Crystal	Symmetry	Case	experiment	Functional	Remark	Ionization potential [eV]
VMoTaO6	P-421m	(100) surface, 9.5 Å film	-	HSE12	-	5.5
Al4 As1 Ga1 Sb4(010) surface	Imm2, No. 44	10.7 Å slab	-	vdW-DF3-opt1	-	5.0
Ge1 Hg1 Rb2 Se4	-	thin (001)-oriented layer, ~14 Å thick, indexed on the ordered crystal's axes, outermost Se replaced by Te	-	PBEsol	doubtful: the cells may differ in a second way, such as a distortion that only some of them made, so their differences needn't come from the stated change	4.5
Cu1 La1 S2(11$\bar{2}$0) surface	P3m1, No. 156	8.1 Å slab	-	LDA	-	4.2
Ag2GeSTe2	Cmc21	(100) surface, 6.5 Å film	-	HSEsol	-	5.7
Ba2CdAsBi	Cmc21	(110) surface, 4.6 Å film	-	LDA	-	2.6
Cl4 Cu1 Li3(11$\bar{2}$0) surface	R3m, No. 160	9.5 Å slab	-	r2SCAN	-	5.1
Al3 In2 P5(11$\bar{2}$0) surface	R3m, No. 160	8.0 Å slab	-	HSE06	-	6.0
strontium hydride iodide	P4/nmm, No. 129	nanosheet, 1 layer thick	-	rev-vdW-DF2	-	6.5
HZO(110) surface	I4$_{1}$/amd, No. 141	3.6 Å slab	-	HSE12s	-	7.1
yttrium orthoaluminate	-	thin (010)-oriented layer, thickness t ≈ 11 Å (ordered-cell indices)	-	vdW-DF3-opt1	-	6.4
Br6 Cs1 Sb1 Sr1(11$\bar{2}$0) surface	P312, No. 149	3.8 Å slab	-	HSE06	doubtful: the cells may differ in a second way, such as a distortion that only some of them made, so their differences needn't come from the stated change	6.8
Ga4 In1 P5(11$\bar{2}$0) surface	R3m, No. 160	5.9 Å slab	-	PBEsol	-	5.4
MgHgTe2	Pmn21	(100) surface, 4.6 Å film	-	SCAN+rVV10	-	5.6
In4 S1 Se3	-	nanosheet	-	r2SCAN+D4	doubtful	6.3
Cl4 Ge1 Mn1	C2/m, No. 12	nanosheet, 2-layer	-	rVV10	-	6.5
Cd1 Pb1 S1 Te1(11$\bar{2}$0) surface	R3m, No. 160	6.3 Å slab	-	PBEsol	-	5.0
F6 Na1 Rb2 Ru1(110) surface	Fm$\bar{3}$m, No. 225	12.0 Å slab	-	HSE06	-	5.6
Al2 Ga1 N3(010) surface	Cc, No. 9	4.7 Å slab	-	HSE06	-	6.0
rock salt lithium iodide(110) surface	-	4.2 Å slab	LiI (Fm-3m): ionisation energy 7.3 eV (photoemission threshold)	MS-PBEl	-	6.5
Cd1 Hg2 S3(010) surface	Cc, No. 9	18.6 Å slab	-	HLE16	-	7.3
CsReCl6	-	(11-20) film, about 14 Å thick (on the ordered crystal's own axes), with F for the outermost Cl	-	HSE06	-	7.2
platinum disulfide	-	neutral S vacancy in a sheet, 36-atom supercell	-	r2SCAN	doubtful	6.1
FrLuSe2	R-3m	(11-20) surface, 10.3 Å film	-	r2SCAN+rVV10	-	4.2
K2 Pd1 S2(010) surface	Cmc2$_{1}$, No. 36	22.9 Å slab	-	r2SCAN	-	3.2
CsMgTlCl6	P312	(11-20) surface, 6.6 Å film	-	PBEsol	-	7.2
Mo5 S6 Se4	Cm, No. 8	nanosheet, 1 layer thick	-	HSE06+D3(BJ)	-	6.1
Ag1 Rb1 S3	-	thin (001)-oriented layer, thickness t ≈ 10 Å (ordered-cell indices)	-	r2SCAN	-	4.7
La2 O1 S2	-	thin (010)-oriented layer, thickness t ≈ 8 Å (ordered-cell indices)	-	PBEsol+D3(BJ)	-	4.8
MgCdSTe	R3m	(11-20) surface, 6.5 Å film	-	r2SCAN+D3(BJ)-ATM	-	5.7
Rb2HgO2	I4/mmm	(110) surface, 5.8 Å film	-	r2SCAN	-	3.8
Cu3Nb2O8	P-1	(001) surface, 11.5 Å film	-	r2SCAN+D3(BJ)	not the ground state	7.6